r²SCAN+D4 gives LiAgTe2F10 (C2) a magnetic moment per atom of 0.00 Bohr magnetons per atom.
r²SCAN+rVV10 gives orthorhombic TiCoAs (Pnma) a magnetic moment per atom of 0.00 Bohr magnetons per atom.
r2SCAN predicts that Sr2AgZn2P3 (P-3m1) has a magnetic moment per atom of 0.00 Bohr magnetons per atom.
r²SCAN+U+rVV10 predicts that triclinic ScTi$_{8}$Cl$_{18}$ (P1) has a magnetic moment per atom of 0.00 Bohr magnetons per atom.
r2SCAN gives cubic Lu$_{12}$Pd$_{7}$ (Im$\bar{3}$) a magnetic moment per atom of 0.18 Bohr magnetons per atom.
r2SCAN predicts that orthorhombic Ac$_{6}$CoInGe (Immm) has a magnetic moment per atom of 0.00 Bohr magnetons per atom.
r2SCAN predicts that tetragonal LuIr$_{2}$B$_{2}$ (I4/mmm) has a magnetic moment per atom of 0.00 Bohr magnetons per atom.
r2SCAN gives LaPtSb (R3m) a magnetic moment per atom of 0.00 Bohr magnetons per atom.
r2SCAN predicts that MgAl2Se4 (P3m1) has a magnetic moment per atom of 0.00 Bohr magnetons per atom.
r²SCAN+rVV10 predicts that Bi2Te (P-3m1) has a magnetic moment per atom of 0.00 Bohr magnetons per atom.
rev-vdW-DF2 gives trigonal bismuth sulfide iodide (P3m1) a magnetic moment per atom of 0.00 Bohr magnetons per atom.
PBE predicts that hexagonal Hf$_{2}$TaB$_{6}$ (P6/mmm) has a magnetic moment per atom of 0.00 Bohr magnetons per atom.
r²SCAN+rVV10 predicts that orthorhombic LiCuO$_{2}$ (Imm2) has a magnetic moment per atom of 0.00 Bohr magnetons per atom.
HSE06 predicts that trigonal BaGaPbH (P3m1) has a magnetic moment per atom of 0.00 Bohr magnetons per atom.
PBE predicts that monoclinic Ba$_{2}$OsN$_{4}$ (C2/m) has a magnetic moment per atom of 0.00 Bohr magnetons per atom.
HSE06 predicts that monoclinic NiMnO(PO$_{4}$) (C2/c) has a magnetic moment per atom of 0.25 Bohr magnetons per atom.
r2SCAN gives monoclinic Li$_{2}$HgPd$_{2}$O$_{4}$ (C2/m) a magnetic moment per atom of 0.00 Bohr magnetons per atom.
r²SCAN+U gives monoclinic FeCrO$_{3}$ (C2/m) a magnetic moment per atom of 0.00 Bohr magnetons per atom.
r2SCAN predicts that tetragonal ordered TiGa$_{0.5}$Al$_{0.5}$ (P4/mmm) has a magnetic moment per atom of 0.00 Bohr magnetons per atom.
r²SCAN+U gives orthorhombic potassium ferrate(VI) (Pnma) a magnetic moment per atom of 0.00 Bohr magnetons per atom.
r2SCAN gives tetragonal Li$_{3}$ZrZn$_{4}$ (I$\bar{4}$2d) a magnetic moment per atom of 0.00 Bohr magnetons per atom.
r2SCAN predicts that cubic Ba$_{4}$Ag$_{3}$Ge$_{20}$ (Pm$\bar{3}$n) has a magnetic moment per atom of 0.00 Bohr magnetons per atom.
PBE gives cubic Ta$_{3}$Os (Fm$\bar{3}$m) a magnetic moment per atom of 0.00 Bohr magnetons per atom.
r2SCAN predicts that rhombohedral Hf$_{2}$Ni$_{8}$Be$_{9}$ (R$\bar{3}$m) has a magnetic moment per atom of 0.00 Bohr magnetons per atom.
optB86b-vdW gives orthorhombic SrPdZrSe$_{3}$ (Cmcm) a magnetic moment per atom of 0.00 Bohr magnetons per atom.
PBE gives orthorhombic YSc$_{2}$Ni (Pnma) a magnetic moment per atom of 0.00 Bohr magnetons per atom.
r2SCAN gives monoclinic Ti$_{2}$TaC$_{2}$ (C2/m) a magnetic moment per atom of 0.00 Bohr magnetons per atom.
r²SCAN+rVV10 gives orthorhombic CsLaCdTe$_{3}$ (Cmcm) a magnetic moment per atom of 0.00 Bohr magnetons per atom.
r2SCAN predicts that tetragonal Tl$_{2}$PbGeSe$_{4}$ (I$\bar{4}$2m) has a magnetic moment per atom of 0.00 Bohr magnetons per atom.
r²SCAN+D3 gives triclinic LiCl·6H$_{2}$O (P$\bar{1}$) a magnetic moment per atom of 0.00 Bohr magnetons per atom.
r2SCAN gives trigonal Gd$_{3}$Ag$_{2}$In (P$\bar{3}$m1) a magnetic moment per atom of 3.80 Bohr magnetons per atom.
PBE predicts that o-lithium manganese dioxide has a magnetic moment per atom of 0.00 Bohr magnetons per atom.